| Formula | System | Functional | Remark | Thermochemical threshold energy at 0 K [eV] |
|---|---|---|---|---|
| gas-phase dissociative electron attachment e⁻ + AlMe(OSiH3) → Al(OSiH3) + CH3⁻ | - | B2GP-PLYP-D3(BJ)//ωB97X-D3(BJ) | not checked against measurements | 1.40 |
| gas-phase dissociative electron attachment e⁻ + OsMe4 → OsMe3 + CH3⁻ | - | PBE0-D3(BJ)//ωB97X-D3(BJ) | not checked against measurements | 3.02 |
| gas-phase dissociative ionization e⁻ + BH2Ph → BH2⁺ + Ph + 2 e⁻ | - | ωB97M-V//ωB97X-D3(BJ) | not checked against measurements | 13.36 |
| gas-phase ion-pair formation e⁻ + SiF4(NHMe2) → SiF3(NHMe2)⁺ + F⁻ + e⁻ | - | PBE0-D3(BJ)//ωB97X-D3(BJ) | not checked against measurements | 8.46 |
| the gas-phase dissociative ionization e⁻ + BFBr2 → BBr2⁺ + F + 2 e⁻ | - | CCSD(T)//ωB97X-D3(BJ) | not checked against measurements | 14.12 |
| gas-phase ion-pair dissociation e⁻ + SnBr₃I → SnBr₃⁺ + I⁻ + e⁻ | - | ωB97M-V//ωB97X-D3(BJ) | not checked against measurements | 7.60 |
| loss of Cl⁻ from TiHCl on gas-phase electron attachment to leave neutral TiH | - | B2GP-PLYP-D3(BJ)//ωB97X-D3(BJ) | not checked against measurements | 1.41 |
| the gas-phase ion-pair formation e⁻ + InCl3(thf) → InCl2(thf)⁺ + Cl⁻ + e⁻ | thf: tetrahydrofuran | ωB97M-V//ωB97X-D3(BJ) | not checked against measurements | 7.15 |
| CH⁻ + Br dissociation channel of electron attachment to an isolated CHBr molecule | - | B2GP-PLYP-D3(BJ)//ωB97X-D3(BJ) | not checked against measurements; a ground state's spin is unsure | 2.05 |
| the gas-phase dissociative ionization e⁻ + HfCl3(NH2) → HfCl2(NH2) + Cl⁺ + 2 e⁻ | - | r²SCAN-D4//ωB97X-D3(BJ) | not checked against measurements | 18.29 |
| the gas-phase dissociative ionization e⁻ + AlMe2(NH2) → AlMe(NH2) + CH3⁺ + 2 e⁻ | - | B2GP-PLYP-D3(BJ)//ωB97X-D3(BJ) | not checked against measurements | 13.28 |
| the gas-phase ion-pair formation e⁻ + Hf(OMe)4 → Hf(OMe)3⁺ + OCH3⁻ + e⁻ | - | B2GP-PLYP-D3(BJ)//ωB97X-D3(BJ) | not checked against measurements | 9.56 |